{"compound": "Ir(111), with a quarter layer of O in fcc hollows (2×2)", "system": "N atom (bonded to 3 C and Al) of intact adsorbed AlH3(NMe3), coverage 0.98 per nm²", "method": "PBEsol ΔSCF on r²SCAN+rVV10 geometries", "remark": "not checked against measurements; at best metastable, as a reacted form is lower", "core-level N 1s binding-energy shift (relative to N bonded to 3 C and Al in gaseous AlH3(NMe3), after adding the adsorbate-free surface's work function) [eV]": -1.48}
{"compound": "pristine AlN (10-10) facet", "system": "surface N atom (bonded to 3 Al, and to Hf of the adsorbate; 0.1 Å above the adsorbate-free surface's top heavy atom) beside adsorbed HfCp(NMe2)3 (with a ligand detached from its metal), at a coverage of 0.59/nm²", "method": "PBEsol ΔSCF on r²SCAN+rVV10 geometries", "remark": "its lab check passed, but had no case like this; partly dissociated, with a bond stretched by over 18%; at best metastable, as a reacted form is lower", "core-level N 1s binding-energy shift (relative to the substrate's own line) [eV]": -0.29}
{"compound": "am-Al2O3 with a surface F concentration of 7.2 at./nm²", "system": "N atom (bonded to 2 C and Si, and to Al of the surface; N-C 1.49 Å, N-Si 1.79 Å, N-surface Al 2.22 Å) of intact adsorbed SiMe2(NMe2)2, at a coverage of 0.90/nm²", "method": "r²SCAN ΔSCF on r²SCAN+rVV10 geometries", "remark": "not checked against measurements; one small patch, and a learned potential made the glass; the surface is metastable, as it has a lower form", "core-level N 1s binding-energy shift (relative to N bonded to 2 C and Si in gaseous SiMe2(NMe2)2) [eV]": 2.62, "initial-state part of the N 1s shift (relative to N bonded to 2 C and Si in gaseous SiMe2(NMe2)2) [eV]": 3.49, "final-state (screening) part of the N 1s shift (relative to N bonded to 2 C and Si in gaseous SiMe2(NMe2)2) [eV]": -0.87}
{"compound": "(0001) surface of β-Si3N4 with NH2 and NH coverages of 6.0 and 6.0 nm⁻²", "system": "N atom (in H8NSi3; bonded to 3 Si) of the adsorbed product of the step N-H* + SiH3(NSi2H6) → N-SiH2(NSi2H6)* + H2, at a coverage of 0.67/nm²", "method": "r²SCAN ΔSCF on r²SCAN+rVV10 geometries", "remark": "not checked against measurements; the product may have lower forms", "core-level N 1s binding-energy shift (relative to N bonded to 3 Si in gaseous SiH3(NSi2H6)) [eV]": -1.61, "initial-state part of the N 1s shift (relative to N bonded to 3 Si in gaseous SiH3(NSi2H6)) [eV]": -0.62, "final-state (screening) part of the N 1s shift (relative to N bonded to 3 Si in gaseous SiH3(NSi2H6)) [eV]": -0.99}
{"compound": "4H-silicon carbide", "system": "defect pair of N incorporated on the C sublattice and N incorporated on the C sublattice, 4H polytype, charge 0, on the C site with 4 Si at 1.89 Å and the C site with 4 Si at 1.88 to 1.90 Å, atom: N with 4 Si at 1.82 to 2.02 Å, part of the defect", "method": "PBEsol ΔSCF on r²SCAN geometries", "remark": "such values missed their lab check", "core-level N 1s binding-energy shift (relative to N on C's site at charge +1) [eV]": -0.93}
{"compound": "adsorbate-free Ge(100) with buckled Ge-Ge dimers in a p(2×2) arrangement", "system": "N atom (in C6H18HfN3; bonded to 2 C and Hf, and to Ge of the surface) of the adsorbed product of the step Hf(NMe2)3* → Hf(NMe2)2* + NMe2* (earlier: Hf(NMe2)4 dissociates at its bond to NMe2), at a coverage of 0.78/nm²", "method": "PBEsol ΔSCF on r²SCAN+rVV10 geometries", "remark": "not checked against measurements; the product may have lower forms", "core-level N 1s binding-energy shift (relative to N bonded to 2 C and Hf in gaseous Hf(NMe2)4) [eV]": 1.17}
{"compound": "bare monoclinic ZrO2(-111)", "system": "N atom (bonded to 2 C and Si) of intact adsorbed SiH2(NEt2)2, coverage 0.75 per nm²", "method": "HSE06 ΔSCF on r²SCAN+rVV10 geometries", "remark": "not checked against measurements", "core-level N 1s binding-energy shift (relative to N bonded to 2 C and Si in gaseous SiH2(NEt2)2) [eV]": -0.46}
{"compound": "hydroxylated monoclinic HfO2(-111), with 2.3 terminal OH and 2.3 bridging OH per nm²", "system": "N atom (in C16H40N4Ta; bonded to H, 2 C and Ta; donating an H bond to O) of reacted Ta(NtBu)(NEt2)3 (turned into C16H40N4Ta (with H from the slab, on O)), coverage 0.57 per nm²", "method": "HSE06 ΔSCF on r²SCAN+rVV10 geometries", "remark": "not checked against measurements; other products may be lower", "core-level N 1s binding-energy shift (relative to N bonded to 2 C and Ta in gaseous Ta(NtBu)(NEt2)3) [eV]": 1.66}
{"compound": "OCH3-functionalized α-cristobalite SiO2(101) (4.9 groups/nm²)", "system": "N atom (in NH2; bonded to 2 H, and to C of the surface; accepting an H bond from O, donating an H bond to O) of reacted NH3 (split into CH5N (with CH3 from the slab, with no bond to the surface) and H (on O)), at a coverage of 0.61/nm²", "method": "PBEsol ΔSCF on r²SCAN+rVV10 geometries", "remark": "not checked against measurements; other products may be lower", "core-level N 1s binding-energy shift (relative to N bonded to 3 H in gaseous NH3) [eV]": -1.08}
{"compound": "Ru(0001), with a full layer of H in fcc hollows", "system": "N atom (in a molecule with no bond to the surface; bonded to 2 C and Hf; one of 3 alike) of intact adsorbed HfCp(NMe2)3, coverage 0.99 per nm²", "method": "RPBE ΔSCF on r²SCAN+rVV10 geometries", "remark": "not checked against measurements; at best metastable, as a reacted form is lower", "core-level N 1s binding-energy shift (relative to N bonded to 2 C and Hf in gaseous HfCp(NMe2)3, a mean over 3 such atoms, after adding the adsorbate-free surface's work function) [eV]": -0.68}
{"compound": "hexagonal boron nitride", "system": "defect pair of interstitial H and Si incorporated on the B sublattice, at the measured lattice, charge 0, atom: N with 2 B at 1.43 Å and 1 Si at 1.68 Å, 1.7 Å from the defect", "method": "r²SCAN ΔSCF", "remark": "such values missed their lab check", "core-level N 1s binding-energy shift (relative to the perfect crystal) [eV]": -0.36, "initial-state part of the N 1s shift (relative to the perfect crystal) [eV]": -0.39, "final-state (screening) part of the N 1s shift (relative to the perfect crystal) [eV]": 0.03}
{"compound": "Si3N4 with an overlayer of SiO2", "system": "N atom (bonded to 1 H at 1.03 Å and 3 Si at 1.81 to 2.06 Å; 4.8 Å from the defect's centre; 3.2 Å into the amorphous Si3N4 from the other interface) at an N vacancy (charge +1; 5.8 Å into the amorphous Si3N4 from the interface) in a stack", "method": "HSE06 ΔSCF", "remark": "atoms' shifts narrowly missed their lab check; one small model of the interface; atoms move off their sites; a lower structure may be missing", "core-level N 1s binding-energy shift (relative to the same atom without the defect) [eV]": 2.16}
{"compound": "pristine Cu(111)", "system": "N atom (in C2H6N; bonded to 2 C, and to 2 Cu of the surface; one of 2 alike) of the adsorbed product of the step Ti(NMe2)3* → Ti(NMe2)2* + NMe2* (earlier: Ti(NMe2)4 dissociates at its bond to NMe2), at a coverage of 1.14/nm²", "method": "PBEsol ΔSCF on r²SCAN+rVV10 geometries", "remark": "not checked against measurements; the product may have lower forms", "core-level N 1s binding-energy shift (relative to N bonded to 2 C and Ti in gaseous Ti(NMe2)4, after adding the adsorbate-free surface's work function) [eV]": -0.11}
{"compound": "wurtzite GaN", "space_group": "P63mc", "system": "interstitial Rh, charge -1, atom: N with 3 Ga at 1.85 to 1.95 Å and 1 Rh at 2.08 Å, 2.1 Å from the defect", "method": "HSE06 ΔSCF on r²SCAN geometries", "remark": "such values missed their lab check", "core-level N 1s binding-energy shift (relative to the perfect crystal) [eV]": -1.47}
{"compound": "TiN(111) with a mixed O/OH termination (O:OH = 2:1) filling all sites of the next N layer", "system": "N atom (in C8H27HfN4; bonded to H, 2 C and Hf; donating an H bond to O; one of 3 alike) of reacted Hf(NMe2)4 (turned into C8H27HfN4 (with H3 from the slab, on O)), at a coverage of 0.62/nm²", "method": "PBEsol ΔSCF on r²SCAN+rVV10 geometries", "remark": "not checked against measurements; an idealized termination; other products may be lower; the hole is probably overscreened in this small cell", "core-level N 1s binding-energy shift (relative to N bonded to 2 C and Hf in gaseous Hf(NMe2)4, after adding the adsorbate-free surface's work function) [eV]": 1.38}
{"compound": "hydroxyl-terminated hexagonal La2O3(0001) with a surface OH density of 10.0 nm⁻²", "system": "N atom (in C6H17N2OZr; bonded to 2 C and Zr; one of 2 alike) of the adsorbed product of the step O-Zr(NEtMe)3* + H2O → O-Zr(NEtMe)2(OH)* + HNEtMe (earlier: Zr(NEtMe)4 binds at O-H and loses NEtMe as HNEtMe), at a coverage of 0.83/nm²", "method": "HSE06 ΔSCF on r²SCAN+rVV10 geometries", "remark": "not checked against measurements; one of several forms of this termination; the surface is metastable, as it has a lower form; the product may have lower forms; a little less sure, as it converged slowly", "core-level N 1s binding-energy shift (relative to N bonded to 2 C and Zr in gaseous Zr(NEtMe)4) [eV]": -1.54}
{"compound": "Si3N4 layer on the (001) surface of silicon", "system": "N atom (bonded to 3 Si at 1.73 to 1.74 Å; 2.8 Å from the defect's centre; 3.7 Å into the amorphous Si3N4 from the other interface) at an N vacancy (charge 0; spin moment 1 μB; 4.3 Å into the amorphous Si3N4 from the interface) in a stack", "method": "HSE06 ΔSCF", "remark": "atoms' shifts narrowly missed their lab check; one small model of the interface; the mean of any spin-split line", "core-level N 1s binding-energy shift (relative to the same atom without the defect) [eV]": 0.02}
{"compound": "SiO2/Al0.25Ga0.75N system (polar Al0.25Ga0.75N orientations)", "system": "N atom (bonded to 2 Al at 1.80 Å and 1 Ga at 1.85 Å; 0.0 Å from the defect's centre; 1.1 Å into the Al0.25Ga0.75N from the interface at the N face (000-1) of Al0.25Ga0.75N) at an N dangling bond (backed by two Al and one Ga) (charge -1; 1.1 Å into the Al0.25Ga0.75N from the interface at the N face (000-1) of Al0.25Ga0.75N) in a stack", "method": "PBEsol ΔSCF on HSE06 geometries", "remark": "atoms' shifts narrowly missed their lab check; one small model of the interface", "core-level N 1s binding-energy shift (relative to the same atom without the defect) [eV]": -2.62, "initial-state part of the N 1s shift (relative to the same atom without the defect) [eV]": -2.12, "final-state (screening) part of the N 1s shift (relative to the same atom without the defect) [eV]": -0.50}
{"compound": "hydroxylated (010) surface of β-Ga2O3 with OH densities of 5.8 nm⁻² (terminal) and 5.8 nm⁻² (bridging)", "system": "N atom (in C9H17N2Zr; bonded to 2 C and Zr, and to Ga of the surface) of the adsorbed product of the step O-H* + ZrCp(NMe2)3 → O-Zr(C5H5)(NMe2)2* + HNMe2, at a coverage of 0.73/nm²", "method": "PBEsol ΔSCF on r²SCAN+rVV10 geometries", "remark": "not checked against measurements; the product may have lower forms", "core-level N 1s binding-energy shift (relative to N bonded to 2 C and Zr in gaseous ZrCp(NMe2)3, a mean over 3 such atoms) [eV]": 0.01}
{"compound": "pristine W(110)", "system": "N atom (in C12H30MoN4; bonded to C and Mo, and to W of the surface; one of 2 alike) of reacted Mo(NtBu)2(NMe2)2 (split into C10H24MoN3 (on W) and C2H6N (on W)), at a coverage of 0.67/nm²", "method": "r²SCAN ΔSCF on r²SCAN+rVV10 geometries", "remark": "not checked against measurements; other products may be lower", "core-level N 1s binding-energy shift (relative to N bonded to C and Mo in gaseous Mo(NtBu)2(NMe2)2, after adding the adsorbate-free surface's work function) [eV]": -0.29, "initial-state part of the N 1s shift (relative to N bonded to C and Mo in gaseous Mo(NtBu)2(NMe2)2, after adding the adsorbate-free surface's work function) [eV]": 1.90, "final-state (screening) part of the N 1s shift (relative to N bonded to C and Mo in gaseous Mo(NtBu)2(NMe2)2, after adding the adsorbate-free surface's work function) [eV]": -2.19}
{"compound": "Si(100)-(2×1):H,OH with one of each on every dimer and all OH along the same edge of the row", "system": "N atom (in C6H19AlN3; bonded to H, 2 C and Al) of reacted Al(NMe2)3 (turned into C6H19AlN3 (with H from the slab, on O)), at a coverage of 0.85/nm²", "method": "PBEsol ΔSCF on r²SCAN+rVV10 geometries", "remark": "not checked against measurements; the surface is metastable, as it has a lower form; other products may be lower", "core-level N 1s binding-energy shift (relative to N bonded to 2 C and Al in gaseous Al(NMe2)3) [eV]": 2.24}
{"compound": "NiSi(010) (clean surface, Pnma indexing, b = shortest axis)", "system": "N atom (bonded to 3 C, and to Si of the surface) of intact adsorbed NMe3, at a coverage of 0.89/nm²", "method": "PBEsol ΔSCF on r²SCAN+rVV10 geometries", "remark": "not checked against measurements; the thin slab distorts; the surface is metastable, as it has a lower form", "core-level N 1s binding-energy shift (relative to N bonded to 3 C in gaseous NMe3, after adding the adsorbate-free surface's work function) [eV]": 1.00}
{"compound": "TiO2(001) (anatase, hydroxylated, terminal OH at 4.7 nm⁻²)", "system": "N atom (bonded to 2 C and Si, and to Ti of the surface) of intact adsorbed trimethyl(pyrrolidino)silane, at a coverage of 0.78/nm²", "method": "HSE06 ΔSCF on r²SCAN+rVV10 geometries", "remark": "not checked against measurements; the real surface's full reconstruction is left out; at best metastable, as a reacted form is lower", "core-level N 1s binding-energy shift (relative to N bonded to 2 C and Si in gaseous SiMe3(NC4H8)) [eV]": 0.64}
{"compound": "Si3N4 on the polar faces of Al0.25Ga0.75N", "system": "N atom (bonded to 2 Si at 1.66 to 1.71 Å with an angle of 151°; 2.8 Å from the defect's centre; 1.4 Å into the amorphous Si3N4 from the interface at the N face (000-1) of Al0.25Ga0.75N) at an N dangling bond (backed by two Ga and one Al) (charge -1; 0.7 Å into the Al0.25Ga0.75N from the interface at the N face (000-1) of Al0.25Ga0.75N) in a stack", "method": "r²SCAN ΔSCF on HSE06 geometries", "remark": "atoms' shifts narrowly missed their lab check; one small model of the interface; the defect has rebonded away from its first site; includes this model's interface dipole", "core-level N 1s binding-energy shift (relative to the mean line inside the Al0.25Ga0.75N without the defect) [eV]": -1.72}